Compound  System  Method  Remark  Result
underdense amorphous InGaZnO$_4$ of density 4.75 g/cm³  O atom (of a hydroxyl; neighbours Zn at 2.12 Å (which has 3 O), In at 2.18 Å (5 O), In at 2.32 Å (5 O); H at 0.967 Å; 0.97 Å from the defect) at interstitial H (charge -1; as a hydroxyl; nearest metals In at 2.5 Å, Zn at 2.6 Å, In at 2.8 Å, Zn at 2.8 Å and Zn at 2.8 Å)  HSE06 ΔSCF on r²SCAN geometries  a learned potential made the glass; metals trap two of the electrons, and in HSE06 such forms are almost never as stable as charge +1; includes a lasting rearrangement of the glass; without the cell's charged background, about 0.2 eV higher per unit of positive charge  ΔBE(O 1s) relative to the O mean in the defect-free film 1.47 eV
amorphous ZrO$_2$ on an amorphous Al$_2$O$_3$ substrate  O atom (bonded to 4 Al at 1.81 to 2.03 Å; 1.6 Å into the amorphous Al2O3 from the interface) in a stack  HSE06 ΔSCF  atoms' shifts narrowly missed their lab check; one small model of the interface; includes this model's interface dipole  O 1s core-level shift with respect to the mean binding energy in the a-ZrO$_2$ interior 0.98 eV
SiO$_2$/Ge(001) interface  O atom (bonded to 2 Si at 1.60 to 1.61 Å with an angle of 123°; 5.7 Å into the amorphous SiO2 from the interface) in a stack  r²SCAN ΔSCF on HSE06 geometries  atoms' shifts narrowly missed their lab check; one small model of the interface  O 1s core-level shift with respect to the mean binding energy in the a-SiO$_2$ interior -0.05 eV
monoclinic HfO2(010) between TiN(001) electrodes with 3.7 more O per nm²  O atom (bonded to 1 Ti at 1.70 Å and 1 Mg at 1.96 Å with an angle of 127°; bonded to the added Mg; 2.0 Å into the monoclinic HfO2(010) from the electrode's outer plane) at Mg on Hf's site (3.2 Å into the monoclinic HfO2(010) from the electrode's outer plane) in a stack  PBEsol ΔSCF on r²SCAN geometries  atoms' shifts narrowly missed their lab check; one small model of the interface; the shift's zero is unsure by a few tenths of an eV  O 1s core-level shift relative to the mean binding energy 3 to 5.5 Å from the metal in defect-free monoclinic HfO$_2$(010) -1.40 eV; O 1s binding-energy shift excluding final-state screening, referenced to the average 3 to 5.5 Å from the metal in monoclinic HfO$_2$(010) without the defect -0.69 eV; final-state contribution to the O 1s core-level shift relative to the average line 3 to 5.5 Å from the metal in defect-free monoclinic HfO$_2$(010) -0.71 eV
monoclinic HfO$_2$(001) slab supported on non-crystalline SiO$_2$  O atom (bonded to 3 Hf at 2.07 to 2.10 Å; 2.8 Å from the defect's centre; 3.2 Å into the monoclinic HfO2 from the interface) at an O vacancy with added 2 H (charge 0; 1.2 Å into the monoclinic HfO2 from the interface) in a stack  PBEsol ΔSCF on HSE06 geometries  atoms' shifts narrowly missed their lab check; one small model of the interface  defect-induced shift in the O 1s binding energy of the same atom -0.06 eV; initial-state contribution to the O 1s core-level shift relative to the same atom without the defect 0.01 eV; O 1s ΔBE, final-state part (with defect minus without, same atom) -0.07 eV
a-InGaZnO (In:Ga:Zn = 1:3:2)  O atom (neighbours Ga at 1.80 Å (which has 4 O), Ga at 1.83 Å (4 O), Ga at 2.01 Å (5 O); 2.87 Å from the defect) at an O vacancy holding two H (charge 0; as two H on metals; the missing O was bonded to 2 Ga and 1 Zn; nearest metals Ga at 1.9 Å, Ga at 2.0 Å, Zn at 2.2 Å, Ga at 3.1 Å and Ga at 3.2 Å)  r²SCAN ΔSCF  not checked against measurements; a learned potential made the glass  ΔBE(O 1s) relative to the O mean in the defect-free film -0.28 eV
amorphous Ga-Zn mixed oxide with a molar Ga-to-Zn ratio of 1:5  O atom (neighbours Ga at 1.88 Å (which has 4 O), Zn at 1.98 Å (4 O), Zn at 2.01 Å (5 O); 2.98 Å from the defect) at an O vacancy holding one H (charge +1; as H on metal; the missing O was bonded to 2 Ga and 1 Zn; nearest metals Ga at 1.7 Å, Zn at 1.8 Å, Ga at 3.0 Å, Zn at 3.5 Å and Zn at 3.5 Å)  r²SCAN ΔSCF  not checked against measurements; a learned potential made the glass; includes a lasting rearrangement of the glass; without the cell's charged background, about 0.2 eV higher per unit of positive charge  ΔBE(O 1s) relative to the O mean in the defect-free film -0.51 eV
α-cristobalite SiO$_2$(101) with 4.9 Q³ silanols/nm²  O atom (in C3H10HfNO2; bonded to H and Hf; accepting an H bond from O; one of 2 alike) of the adsorbed product of the step O-Hf(NEtMe)2(OH)* + H2O → O-Hf(NEtMe)(OH)2* + HNEtMe (earlier: Hf(NEtMe)4 binds at O-H and loses NEtMe as HNEtMe, then H2O replaces the grafted group's NEtMe with OH, releasing HNEtMe), adsorbed at a surface density of 0.61 × 10¹⁴ per cm²  r²SCAN ΔSCF on r²SCAN+rVV10 geometries  not checked against measurements; the product may have lower forms  ΔBE(O 1s) vs. gas-phase H$_2$O (reference O bonded to 2 H) -2.25 eV; O 1s CLS in the initial-state approximation, relative to O bonded to 2 H in an isolated H$_2$O molecule 0.31 eV; O 1s core-level shift minus its initial-state part, relative to O bonded to 2 H in gas-phase H$_2$O -2.56 eV